DFT results

Crystal  Space group  Method  K_0 [GPa]
Pt2InGa  #11  DFT (r2SCAN)  134
TiRe2O6  #60  r2SCAN+U  254
LiGaS2  I-42d  DFT (r2SCAN)  48
Ni3Ru2Al6  Immm  DFT (r2SCAN)  169
RbKHfO2(O2)  P21/c  DFT (r2SCAN)  45
Li2CaMg4Al2N6  #2  DFT (r2SCAN)  101
Ba2TiO4  P21/c  DFT (r2SCAN)  70
Ba24Ir(BO3)8P7  #164  DFT (r2SCAN)  49
CsHf8Sb4Te8  P-6m2  r2SCAN+rVV10  21
Fe3Al4  #12  DFT (r2SCAN)  132
Sc3Zr3Ni2  #8  DFT (r2SCAN)  85
Ir7As5Te2Se9  #1  r2SCAN+rVV10  138